crystal	space group	method	result
MnNiP2	Pmn2_1	DFT (r2SCAN)	electrons per atom (filled shells, Mn 3d) 5.9; band centre from the Fermi level (filled shells, Mn 3d) -2.68 eV; electrons per atom (filled shells, Ni 3d) 8.8; band centre from the Fermi level (filled shells, Ni 3d) -2.94 eV; electrons per atom (filled shells, P 3p) 3.7; band centre from the Fermi level (filled shells, P 3p) -4.93 eV
Y6Pd2Si	P-62m	DFT (r2SCAN)	electrons per atom (filled shells, Y 4d) 2.0; band centre from the Fermi level (filled shells, Y 4d) -1.58 eV; electrons per atom (filled shells, Pd 4d) 9.3; band centre from the Fermi level (filled shells, Pd 4d) -3.23 eV; electrons per atom (filled shells, Si 3p) 3.2; band centre from the Fermi level (filled shells, Si 3p) -2.30 eV